Simulation summary

Ru2 Y2 Zn1 (Immm, No. 71) / GGA-PBEsol / formation enthalpy: -0.31 eV/atom